Simulation summary

We ran r2SCAN+rVV10 on Ca2Pd3Bi4 [#139] and found that its width of hyperbolic range is 0.00 eV and its mean interband ε2 from 800 to 2500 nm is 39.

When Ni2Te3 [#167] is calculated with DFT-r2SCAN, the width of hyperbolic range is 0.00 eV and the mean interband ε2 from 800 to 2500 nm is 39.

We ran DFT-r2SCAN on MgHfZrIn [P4/nmm] and found that its width of hyperbolic range is 0.00 eV and its mean interband ε2 from 800 to 2500 nm is 44.

We ran DFT-r2SCAN on CaLa6Mg5 [#65] and found that its width of hyperbolic range is 0.00 eV and its mean interband ε2 from 800 to 2500 nm is 37.

We ran DFT-r2SCAN on Ti2IrCu [#63] and found that its width of hyperbolic range is 0.00 eV and its mean interband ε2 from 800 to 2500 nm is 41.

We ran DFT-r2SCAN on Hf3Mo2Au [#123] and found that its width of hyperbolic range is 0.00 eV and its mean interband ε2 from 800 to 2500 nm is 48.

When BaAuGa3 [#107] is calculated with DFT-r2SCAN, the width of hyperbolic range is 0.00 eV and the mean interband ε2 from 800 to 2500 nm is 29.

When NiRhPt [#107] is calculated with DFT-r2SCAN, the width of hyperbolic range is 0.00 eV and the mean interband ε2 from 800 to 2500 nm is 66.

We ran DFT-r2SCAN on YMg8Ni4 [#139] and found that its width of hyperbolic range is 0.00 eV and its mean interband ε2 from 800 to 2500 nm is 44.

We ran DFT-r2SCAN on Sr2Pd3InGe4 [#115] and found that its width of hyperbolic range is 0.00 eV and its mean interband ε2 from 800 to 2500 nm is 32.

We ran DFT-r2SCAN on BaLa2Cu6 [#191] and found that its width of hyperbolic range is 0.00 eV and its mean interband ε2 from 800 to 2500 nm is 35.

When CuSc6Se3S2 [C2/m] is calculated with DFT-r2SCAN, the width of hyperbolic range is 0.00 eV and the mean interband ε2 from 800 to 2500 nm is 27.

When Pt2NiSn [#139] is calculated with DFT-r2SCAN, the width of hyperbolic range is 0.00 eV and the mean interband ε2 from 800 to 2500 nm is 43.

When CaMgIr [P-62m] is calculated with DFT-r2SCAN, the width of hyperbolic range is 0.00 eV and the mean interband ε2 from 800 to 2500 nm is 35.

When ScCoAs2 [#129] is calculated with DFT-r2SCAN, the width of hyperbolic range is 0.00 eV and the mean interband ε2 from 800 to 2500 nm is 51.

We ran DFT-r2SCAN on LiMgPd2In2 [#164] and found that its width of hyperbolic range is 0.00 eV and its mean interband ε2 from 800 to 2500 nm is 27.

When CuZn5Ga [C2/c] is calculated with DFT-r2SCAN, the width of hyperbolic range is 0.00 eV and the mean interband ε2 from 800 to 2500 nm is 61.

When Sc4IrPd2 [R-3m] is calculated with DFT-r2SCAN, the width of hyperbolic range is 0.00 eV and the mean interband ε2 from 800 to 2500 nm is 39.

We ran DFT-r2SCAN on Cu12Al3Si [#123] and found that its width of hyperbolic range is 0.00 eV and its mean interband ε2 from 800 to 2500 nm is 15.

We ran r2SCAN+rVV10 on In2Sn3Bi2 [#58] and found that its width of hyperbolic range is 0.00 eV and its mean interband ε2 from 800 to 2500 nm is 107.

When YSc2Au4Zn [#166] is calculated with DFT-r2SCAN, the width of hyperbolic range is 0.00 eV and the mean interband ε2 from 800 to 2500 nm is 51.

We ran DFT-r2SCAN on Pd2Al13 [#2] and found that its width of hyperbolic range is 0.00 eV and its mean interband ε2 from 800 to 2500 nm is 88.

We ran DFT-r2SCAN on La4Sn5Si2 [P2/m] and found that its width of hyperbolic range is 0.00 eV and its mean interband ε2 from 800 to 2500 nm is 43.

When SrMg5Ag2 [#71] is calculated with DFT-r2SCAN, the width of hyperbolic range is 0.00 eV and the mean interband ε2 from 800 to 2500 nm is 37.